First-principles data

At the r²SCAN level, N replacing O near the interface of an amorphous HfO₂ layer on amorphous SiO₂ (within a-HfO₂, 1.3 Å beyond interface 1, first shell of 3 Hf) (remark: one site in one model; includes a wider rearrangement of the stack; the same calculation in HSE06 missed its lab check) shows an ε(+2/-1) − E_VBM, a-HfO₂ of 1.36 eV.